Simulation summary

HZO in I41md, No. 109 was studied in r2SCAN, where its wavenumber of the most intense Raman band equals 307 cm⁻¹, its Raman peak area percent (strongest line) equals 52, its absolute Raman efficiency of the dominant peak equals 300 ×10⁻⁹ per cm per sr, its total Raman scattering efficiency equals 570 ×10⁻⁹ per cm per sr and its average high-frequency dielectric constant ε∞ equals 4.90.
Within r2SCAN+rVV10 and r2SCAN, Bi2BaF12 in P1, No. 1 is found to have a wavenumber of the most intense Raman band of 550 cm⁻¹, a Raman peak area percent (strongest line) of 21, an absolute Raman efficiency of the dominant peak of 110 ×10⁻⁹ per cm per sr, a total Raman scattering efficiency of 540 ×10⁻⁹ per cm per sr and an average high-frequency dielectric constant ε∞ of 2.42.
Within r2SCAN, t-lanthanum vanadate is found to have a wavenumber of the most intense Raman band of 375 cm⁻¹, a Raman peak area percent (strongest line) of 26, an absolute Raman efficiency of the dominant peak of 290 ×10⁻⁹ per cm per sr, a total Raman scattering efficiency of 1100 ×10⁻⁹ per cm per sr and an average high-frequency dielectric constant ε∞ of 3.91.
Ca3P2 in C2/m was studied in r2SCAN+rVV10 and r2SCAN, where its wavenumber of the most intense Raman band equals 253 cm⁻¹, its Raman peak area percent (strongest line) equals 20, its absolute Raman efficiency of the dominant peak equals 300 ×10⁻⁹ per cm per sr, its total Raman scattering efficiency equals 1500 ×10⁻⁹ per cm per sr and its average high-frequency dielectric constant ε∞ equals 6.33.
Within r2SCAN, KVO6S in P212121, No. 19 is found to have a wavenumber of the most intense Raman band of 158 cm⁻¹, a Raman peak area percent (strongest line) of 25, an absolute Raman efficiency of the dominant peak of 860 ×10⁻⁹ per cm per sr, a total Raman scattering efficiency of 3500 ×10⁻⁹ per cm per sr and an average high-frequency dielectric constant ε∞ of 3.16.
Within r2SCAN, AlLa2N3 in C2/c, No. 15 is found to have a wavenumber of the most intense Raman band of 231 cm⁻¹, a Raman peak area percent (strongest line) of 21, an absolute Raman efficiency of the dominant peak of 490 ×10⁻⁹ per cm per sr, a total Raman scattering efficiency of 2400 ×10⁻⁹ per cm per sr and an average high-frequency dielectric constant ε∞ of 7.31.
Within r2SCAN, gamma-tantalum oxynitride is found to have a wavenumber of the most intense Raman band of 118 cm⁻¹, a Raman peak area percent (strongest line) of 29, an absolute Raman efficiency of the dominant peak of 2200 ×10⁻⁹ per cm per sr, a total Raman scattering efficiency of 7300 ×10⁻⁹ per cm per sr and an average high-frequency dielectric constant ε∞ of 6.71.
BaCaMgAs2 in Cmc21 was studied in r2SCAN+rVV10 and r2SCAN, where its wavenumber of the most intense Raman band equals 114 cm⁻¹, its Raman peak area percent (strongest line) equals 15, its absolute Raman efficiency of the dominant peak equals 470 ×10⁻⁹ per cm per sr, its total Raman scattering efficiency equals 3200 ×10⁻⁹ per cm per sr and its average high-frequency dielectric constant ε∞ equals 8.09.